Simulation summary

orthorhombic In8Bi7P (Imm2) was studied in r2SCAN, where its alloy formation enthalpy from the P42/mnm parent compounds InBi and InP equals 30.91 meV atom⁻¹.